1. N$_6$Zr$_7$ in R$\bar{3}$: r2SCAN meta-GGA net magnetization 0.00 μB per atom
2. B$_4$Hf$_2$PZr in P$\bar{6}$m2: r2SCAN meta-GGA net magnetization 0.00 μB per atom
3. CdGeIn$_2$P$_4$ in I$\bar{4}$2m: HSE06 hybrid DFT net magnetization 0.00 μB per atom
4. Fe$_4$Sb$_{12}$Th in Im$\bar{3}$: r2SCAN meta-GGA net magnetization 0.00 μB per atom